Calculations on the reaction Mo((CH3)3CN)2(N(CH3)2)2* → Mo(CH3C(CH2)(CH3)N)((CH3)3CN)(N(CH3)2)2* + H* on Mo(110) precovered with 9.1 NH per nm² (1.75 nm² cell) with harmonic transition-state theory on r2SCAN+rVV10//rev-vdW-DF2 (remark: the same calculation in rev-vdW-DF2 missed its lab check on clean surfaces' barriers; it may split as it lands; the layer rearranges into a higher form than its reference, and a lower one may exist; getting through the layer probably has a higher barrier; may be too fast, as any rise to the separated fragments isn't counted) yield a log10 of the rate constant of the forward reaction in s⁻¹ at 200 °C of 7.2, a log10 of the rate constant of the forward reaction in s⁻¹ at 300 °C of 7.1 and a log10 of the rate constant of the forward reaction in s⁻¹ at 400 °C of 7.1.

With harmonic transition-state theory on optB88-vdW//rev-vdW-DF2, we obtain for the reaction Ru(Me-amd)* + O* → Ru* + CH3NC(CH3)(O)NCH3* on Ru(10-11) (Me-amd: N,N'-dimethylacetamidinate) (remark: the same calculation in rev-vdW-DF2 missed its lab check on barriers) a log10 of the forward reaction rate per site in s⁻¹ at unit coverages and 200 °C of -10.5, a log10 of the forward reaction rate per site in s⁻¹ at unit coverages and 300 °C of -6.3, a log10 of the forward reaction rate per site in s⁻¹ at unit coverages and 400 °C of -3.4 and a log10(k_rev/s⁻¹) at 300 °C, per site at unit coverages of 1.8.